Computed values

| crystal | symmetry | case | functional | workfunction [eV] |
|---|---|---|---|---|
| Al2Ni2CoTi | - | film with its surfaces parallel to the (010) planes, roughly 12 angstroms thick, using the ordered phase's crystallographic axes, outermost aluminum atoms replaced by copper | GGA-PBEsol | 4.71 |
| CuZr4C2N | R-3m, #166 | (11-20) facet, 8.2 Å thick film | SOGGA | 3.05 |